First-principles data

rev-vdW-DF2 gives an ordered monolayer of the aminosilane C14H16F17NSi (O-H* + R-SiMe2(NMe2) → O-SiMe2R* + HNMe2, R = 1H,1H,2H,2H-perfluorodecyl) on hexagonal 4H-SiC(0001) with one OH per top-layer Si (coverage 2.04 molecules nm⁻², 1 per surface cell) (remark: on the hexagonally stacked one of this polytype's two terraces; the reference surface relaxed to a lower form) a no. of gauche bonds in tails of 0 per cell, a mean number of surface anchoring bonds of 1 per molecule and an adsorbate–surface Si–O bond length of 1.67 Å.
RPBE//rev-vdW-DF2 gives the reaction AlH(N(CH3)3)* → Al(N(CH3)3)* + H* on Al/Cu-terminated θ-CuAl2(101) an activation energy from the adsorbed reactant of 0.29 eV.
DD-r2SCAN predicts that Ca on Ga's site next to Cl on O's site in β-Ga2O3 in C2/m (in its lowest form at each charge) (remark: not checked against measurements) has an algebraically smallest eigenvalue of P_ij, the elastic dipole tensor, in the 0 charge state (positive if the crystal expands) of 23.6 eV, an intermediate principal elastic dipole component, charge 0 (sign convention: positive = expansive) of 27.0 eV and a highest principal component of the elastic dipole tensor, P_max (charge state 0, positive for expansion of the host) of 30.4 eV.
PBEsol on HSE06 geometries predicts that Y on the Hf site neighboring P on the Si site (Y_Hf–P_Si) in HfSiO4 in I41/amd, No. 141 (charge +1, spin 1/2, about Cs symmetry, nucleus: P with 4 O at 1.53 to 1.54 Å, part of the defect, 5.28 Å from the atom with the most spin) has a spin density integrated over the atom's Voronoi cell of 0.000 electrons.